Calculated properties

At the LC-ωPBE-D3(BJ)/SMD//B3LYP-D4 level, the conversion of H2O2 and Zr(OH)(OSiH3)3 to Zr(OH)(OOH)(OSiH3)2 and SiH3(OH) in an aqueous medium (undissociated molecules at 1 mol/L in pure water, no explicit solvent) (remark: checked against only a few measurements) shows a Gibbs energy of reaction at 25 °C of 18.9 kJ/mol.
At the DLPNO-CCSD(T)/CBS//B3LYP-D4 plus ωB97M-V/SMD solvation level, the aqueous substitution reaction between CH3COOH and Si(OH)3(N(SiH3)2) yielding Si(OH)3(OC(O)(CH3)) and SiH3(NHSiH3) (undissociated molecules at 1 mol/L in pure water, no explicit solvent) (remark: checked against only a few measurements) shows a Gibbs energy of reaction at 25 °C of -16.8 kJ/mol.